We ran r2SCAN+U on Hg3Ni3PdO8 (C2/m) and found that its energy above hull is 49 meV/atom, its density is 8.79 g/cm³ and its formation energy with spin-orbit coupling is -0.766 eV/atom.

We ran r2SCAN meta-GGA on Ti5WFe4 (P4/mmm, no. 123) and found that its nearest neighbours (Ti–Fe) is 2.55 Å and its nearest neighbours (Ti–W) is 2.73 Å.

We ran r2SCAN+rVV10 on C8H4K2O4 (P21/c, no. 14) and found that its electron mass (along b) is 3.6 m_e, its electron mass (along c) is 7.4 m_e and its electron mass (normal to the bc plane) is 48 m_e.

We ran r2SCAN meta-GGA on CuZnS2 (P-4m2) and found that its interband ε2 (3 eV) is 0.31 and its interband ε2 (5 eV) is 2.4.

When La4Mn3RuSi4 (P-4m2, no. 115) is calculated with r2SCAN meta-GGA, the mean Bader basin volume (La) is 26.1 Å³, the mean Bader basin volume (Mn) is 13.7 Å³, the mean Bader basin volume (Ru) is 19.6 Å³ and the mean Bader basin volume (Si) is 24.0 Å³.

When BaSr2MnO5 (I4/mcm, no. 140) is calculated with r2SCAN+U, the mean electron mass is 43.00 m_e.

When Cm2S3 (Pnma, no. 62) is calculated with r2SCAN shifted to the HSE06 gap, the refractive index at 589 nm (along a) is 3.03, the refractive index at 589 nm (along b) is 3.13 and the refractive index at 589 nm (along c) is 3.06.

When Sr2Pt3AgGa4 (P-4m2) is calculated with r2SCAN meta-GGA, the resistivity times mean free path along worst axis is 30.6 ×10⁻¹⁶ Ω m².

We ran r2SCAN meta-GGA on SrSn2Ge2 (P-3m1) and found that its field gradient Vzz (Sr) is 0.44 ×10²¹ V/m², its field gradient's asymmetry (Sr) is 0.00, its quadrupole coupling size (Sr) is 3.27 MHz, its highest NQR line (Sr) is 0.545 MHz, its field gradient Vzz (Sn) is -4.81 ×10²¹ V/m² and its field gradient's asymmetry (Sn) is 0.00.

We ran r2SCAN meta-GGA on Na2YWO4(PO4) (Ibca) and found that its energy of formation is -2.76 eV/atom.

We ran HSE06 hybrid DFT on Ca3PuBr8 (R-3m, no. 166) and found that its calculated band gap is 1.64 eV.

We ran r2SCAN+rVV10 on K2NiVS4 (Fddd) and found that its electrons per atom (filled shells, S 3p) is 4.8 and its band centre from the valence band top (filled shells, S 3p) is -3.23 eV.

We ran HSE06 hybrid DFT on Sr2CmNbO6 (P21/c) and found that its calculated least direct gap is 4.05 eV and its calculated band gap with spin-orbit coupling is 3.53 eV.

We ran HSE06 hybrid DFT on PbNiMo2O8 (P-3m1, no. 164) and found that its calculated least direct gap is 4.52 eV and its calculated band gap with spin-orbit coupling is 4.07 eV.

When Sr3La2Co4FeO15 (P1, no. 1) is calculated with HSE06 hybrid DFT, the calculated band gap is 0.00 eV.

We ran r2SCAN meta-GGA on Fe2RhPt (Cmmm, no. 65) and found that its energy of formation is -0.26 eV/atom.

We ran r2SCAN+rVV10 on CsAg2IrCl8 (P-1, no. 2) and found that its electrons per atom (filled shells, Cl 3p) is 5.4 and its band centre from the Fermi level (filled shells, Cl 3p) is -2.83 eV.

We ran r2SCAN+rVV10 on SeS (C2, no. 5) and found that its electron mass (at 24° from c) is 0.29 m_e, its electron mass (at 24° from the normal to the bc plane) is 2.2 m_e and its electron mass (along b) is 3.4 m_e.

We ran r2SCAN meta-GGA on Mg2Pt2Al3 (C2/m, no. 12) (remark: metallic, and in good metals electrons carry most of the heat) and found that its bulk over shear modulus is 1.78, its longitudinal sound speed is 5.07 km/s, its transverse sound speed is 2.87 km/s, its mean sound speed is 3.20 km/s, its Debye temperature is 369 K and its minimum lattice thermal conductivity is 0.91 W/(m K).

We ran r2SCAN meta-GGA on La2Pt4Ga3Ge (P-4m2, no. 115) and found that its field gradient Vzz (La) is 4.16 ×10²¹ V/m², its field gradient's asymmetry (La) is 0.31, its quadrupole coupling size (La) is 20.7 MHz, its highest NQR line (La) is 4.40 MHz, its field gradient Vzz (Ge) is -4.97 ×10²¹ V/m² and its field gradient's asymmetry (Ge) is 0.00.

We ran r2SCAN+rVV10 on Fr2LiGdAt6 (Fm-3m) and found that its volume is 46.1 Å³/atom.

When Sr4YS5 (I4/m, no. 87) is calculated with r2SCAN+rVV10, the width of hyperbolic range is 0.00 eV and the mean interband ε2 from 800 to 2500 nm is 0.98.

When Mn3Rh2Se8 (C2/m, no. 12) is calculated with r2SCAN meta-GGA, the bulk modulus is 44 GPa.

When Mn12P7 (P-6, no. 174) is calculated with r2SCAN meta-GGA, the mean Bader charge (Mn) is 0.64 e and the mean Bader charge (P) is -1.09 e.